Computed values

GeSi5 in P3m1, (11-20) surface, 5.9 Å film, hydrogen-capped; PBE; centre-to-centre vertical distance between the film's highest and lowest atoms other than hydrogen 3.923 Å; d<sub>min</sub> (non-H atoms only) 2.352 Å
SiGe(001) surface in C2/c, 7.2 Å thick hydrogen-passivated film; r²SCAN; centre-to-centre vertical distance between the film's highest and lowest atoms other than hydrogen 6.891 Å; d<sub>min</sub> (non-H atoms only) 2.301 Å
Ge<sub>2</sub>Si(001) surface in C2/c, 16.2 Å thick hydrogen-passivated film; r²SCAN; centre-to-centre vertical distance between the film's highest and lowest atoms other than hydrogen 13.64 Å; d<sub>min</sub> (non-H atoms only) 2.345 Å
zinc-blende tin monocarbide(110) surface, 3.6 Å thick hydrogen-passivated film; PBEsol; centre-to-centre vertical distance between the film's highest and lowest atoms other than hydrogen 1.790 Å; d<sub>min</sub> (non-H atoms only) 2.154 Å
SiSn(010) surface in Amm2, 8.4 Å thick hydrogen-passivated film; PBEsol; centre-to-centre vertical distance between the film's highest and lowest atoms other than hydrogen 8.326 Å; d<sub>min</sub> (non-H atoms only) 2.345 Å
Ge4Si in C2/m, (100) surface, 11.6 Å film, hydrogen-capped; PBE; centre-to-centre vertical distance between the film's highest and lowest atoms other than hydrogen 10.40 Å; d<sub>min</sub> (non-H atoms only) 2.419 Å
SnGe(110) surface in F-43m, 6.6 Å thick hydrogen-passivated film; PBE; centre-to-centre vertical distance between the film's highest and lowest atoms other than hydrogen 4.292 Å; d<sub>min</sub> (non-H atoms only) 2.660 Å
elemental silicon (Si), (001) facet, 20.5 Å thick hydrogen-passivated film; PBE; centre-to-centre vertical distance between the film's highest and lowest atoms other than hydrogen 19.10 Å; d<sub>min</sub> (non-H atoms only) 2.356 Å
SnGeSi(100) surface in Imm2, 6.2 Å thick hydrogen-passivated film; PBEsol; centre-to-centre vertical distance between the film's highest and lowest atoms other than hydrogen 4.316 Å; d<sub>min</sub> (non-H atoms only) 2.387 Å
germanium (Ge), (111) facet, 16.4 Å thick hydrogen-passivated film; PBEsol; centre-to-centre vertical distance between the film's highest and lowest atoms other than hydrogen 13.81 Å; d<sub>min</sub> (non-H atoms only) 2.445 Å
SnSi<sub>2</sub>Ge<sub>3</sub>(11-20) surface in P3m1, 6.1 Å thick hydrogen-passivated film; PBEsol; centre-to-centre vertical distance between the film's highest and lowest atoms other than hydrogen 4.322 Å; d<sub>min</sub> (non-H atoms only) 2.392 Å
Ge5Si in Imm2, (010) surface, 12.0 Å film, hydrogen-capped; PBEsol; centre-to-centre vertical distance between the film's highest and lowest atoms other than hydrogen 9.882 Å; d<sub>min</sub> (non-H atoms only) 2.394 Å